First-principles data

According to PBE, the (110) surface of fluorite SrF2 (Fm-3m) (6.0 Å film) has an ionization potential of 5.75 eV. Measurements on SrF2 (Fm-3m) find an ionisation energy of 10.96 eV (printed as work function, counted from valence band top).